gaseous H3PO3⁺ (doublet, cation of: phosphonic acid) was studied in ωB97X-D3(BJ), where its Hirshfeld (stockholder) charge of each OH group equals 0.12 e, its Hirshfeld charge of the PH group equals 0.78 e, its Hirshfeld charge on the O atom not bonded to H equals -0.02 e, its sum of Hirshfeld atomic spin populations within each OH group equals 0.05, its spin population (Hirshfeld) of the PH moiety equals 0.04 and its Hirshfeld ρ_spin(O not bonded to H) equals 0.86.